Simulation summary

Calculations on a Zn atom (bonded to 5 O; 3.27 Å from the defect) at an O vacancy (charge 0; the missing O was bonded to 1 In, 1 Ga and 1 Zn; nearest metals In at 1.7 Å, Zn at 2.0 Å, Ga at 2.1 Å, Zn at 2.8 Å and Ga at 3.1 Å) in InGaZnO4 quenched into the amorphous state at 3 K ps⁻¹ with DFT-r2SCAN (remark: such values missed their lab check; a learned potential made the glass; it may ionize in a larger cell; the sign means little, as η is near 1) yield a ⁶⁷Zn quadrupolar coupling constant C_Q of 23.7 MHz and an EFG asymmetry parameter η of 0.97.